Calculated properties

Task: estimate the MACE-MPA-0 (machine-learned potential) result for the (11-20) ordered Cd0.5Zn0.5Te surface (R3m, No. 160) (6.6 Å film).
Answer: surface energy 0.17 J/m²

Task: estimate the DFT-LDA result for the (100) surface of rutile-type ZrO2 (P42/mnm) (9.7 Å film) (remark: doubtful: it includes the strain energy of another functional's geometry).
Answer: surface energy 1.41 J/m²
Experimentally, ZrO2 (phase not stated) has a mean surface energy of 0.6 J/m².

Task: estimate the MACE-MPA-0 (machine-learned potential) result for the (10-10) surface of MoP (molybdenum monophosphide) (P63/mmc, No. 194) (5.5 Å film).
Answer: surface energy 1.63 J/m²

Task: estimate the DFT (PBEsol) result for the (110) surface of zinc-blende GaP (F-43m) (9.6 Å film).
Answer: surface energy 0.89 J/m²
Experiment gives it a surface energy of 1.9 J/m² (zinc-blende, (110) face).

Task: estimate the revPBE result for the (001) B1 indium mononitride surface (13.9 Å film) (remark: doubtful: it includes the strain energy of another functional's geometry).
Answer: surface energy 0.53 J/m²

Task: estimate the DFT (PBEsol) result for the (001) surface of CoTa2O6 (cobalt(II) tantalate) (P42/mnm, No. 136) (18.0 Å film).
Answer: surface energy 2.29 J/m²

Task: estimate the DFT (PBEsol) result for the (110) LuAu2In surface (Fm-3m, No. 225) (9.8 Å film) (remark: doubtful: it includes the strain energy of another functional's geometry).
Answer: surface energy 1.35 J/m²

Q: What does DFT (PBEsol) give for the (11-20) rhombohedral silver antimony ditelluride surface (4.3 Å film)?
A: The surface energy is 0.31 J/m².

Task: estimate the DFT-LDA result for the (001) surface of YP (yttrium(III) phosphide) (Fm-3m, No. 225) (8.4 Å film).
Answer: surface energy 0.94 J/m²

Task: estimate the DFT-LDA result for the (11-20) surface of NaLuS2 (sodium lutetium sulfide) (R-3m, No. 166) (5.7 Å film).
Answer: surface energy 1.15 J/m²

Task: estimate the DFT (PBEsol) result for the (010) IrCu2Al3 surface (Cmmm, No. 65) (6.3 Å film).
Answer: surface energy 1.40 J/m²

Q: What does DFT (PBE) give for the (11-20) TiAl4 surface (R-3m, No. 166) (8.8 Å film)?
A: The surface energy is 1.22 J/m².

Q: What does DFT (PBEsol) give for the (10-10) HfReSi surface (P-62m, No. 189) (12.0 Å film)?
A: The surface energy is 3.09 J/m².

Q: What does DFT (PBE) give for the (010) Ti3CoPd2Ge3 surface (Amm2, No. 38) (22.9 Å film)?
A: The surface energy is 1.88 J/m².

Q: What does r2SCAN meta-GGA give for the (110) surface of zinc-blende ZnSe (F-43m) (6.0 Å film)?
A: The surface energy is 0.46 J/m².
Measurements on it find a surface energy of 0.6 J/m² ((110) face, fracture energy, fracture experiments).

Q: What does PET-MAD-S 1.6+D3(BJ) (machine-learned potential) give for the (010) surface of Cd2ZnTe3 (Imm2) (13.5 Å film)?
A: The surface energy is 0.41 J/m².